First-principles data

When Ca2PtCu3Ge4 (P-4m2) is calculated with r²SCAN, the Re(ε) at 633 nm is -11 and the imaginary part of the relative permittivity at 633 nm is 10.

When Y₂Cu₄Zn₃Al (P4̄m2) is calculated with r²SCAN, the shear modulus μ is 22.9 GPa, the modulus of elasticity is 63.6 GPa, the Poisson's ratio is 0.39, the mass density is 6.50 g/cm^3, the bulk modulus is 97.6 GPa and the elastic anisotropy (universal index) is 2.6.

We ran r2SCAN+rVV10 shifted to the HSE06 gap on Rb₂Er₂TeS₆ (C2/m) and found that its n(589 nm, E ⊥ ab) is 2.49, its index of refraction for a-polarized light (589 nm) is 2.81 and its refractive index at 589 nm for light polarized along b is 2.83.

We ran r²SCAN on HoPdSn (P6̄2m) and found that its unscreened intraband plasma energy is 3.13 eV, its lowest principal unscreened plasma frequency is 2.63 eV, its lowest-energy plasmon is 14.17 eV, its −Re(ε)/Im(ε) at a wavelength of 633 nm is 0.10, its solar absorptivity of the opaque material is 47 % and its fraction of daylight transmitted by a 10-nm-thick film is 29 %.

When Mo₄Ga₂₀Te (I4/m) is calculated with r²SCAN, the density of states at the Fermi level with spin-orbit coupling is 0.30 per eV per atom.

When Y₂W₃Si₄ (P2₁/c) is calculated with r²SCAN, the density of states at the Fermi level is 0.27 per eV per atom.

We ran r²SCAN on HfNiCu (Cmmm) and found that its interband contribution to ε_2 at 0.5 eV is 18, its interband contribution to ε_2 at 0.75 eV is 15, its interband contribution to ε_2 at 1 eV is 14, its interband contribution to ε_2 at 1.25 eV is 13, its interband contribution to ε_2 at 1.5 eV is 13 and its interband contribution to ε_2 at 2 eV is 16.

When Cs₃Cu₂CdBr₉ (P3̄m1) is calculated with r2SCAN+U+rVV10, the calculated electronic band gap is 0.00 eV.

When Ca₂Mg₃Ir (P6₃/mmc) is calculated with r²SCAN, the reflectivity (450 nm) is 63 %, the reflectivity (550 nm) is 60 %, the reflectivity (633 nm) is 60 % and the reflectivity (650 nm) is 61 %.

We ran r²SCAN on MnPd₂Zn (I4/mmm) and found that its free-carrier plasma frequency is 3.55 eV, its root-mean-square Fermi velocity is 6.70 ×10⁵ m/s, its bulk resistivity × electron mean free path is 27.4 ×10⁻¹⁶ Ω m², its minimum plasma frequency is 3.45 eV, its largest principal plasma frequency is 3.73 eV and its resistivity × MFP along the best axis is 25.4 ×10⁻¹⁶ Ω m².

When La₂(HPO₃)₃·2H₂O (P1̄) is calculated with r²SCAN, the elastic tensor component C24 is -3.1 GPa, the elastic tensor component C25 is 2.9 GPa, the elastic tensor component C26 is -7.1 GPa, the elastic tensor component C34 is 3.3 GPa, the elastic tensor component C35 is -6.0 GPa and the elastic tensor component C36 is 0.0 GPa.

We ran r2SCAN+rVV10 on Zr2BBr2 (R-3m) and found that its reflectivity (450 nm) is 20 %, its reflectivity (550 nm) is 22 %, its reflectivity (633 nm) is 34 % and its reflectivity (650 nm) is 36 %.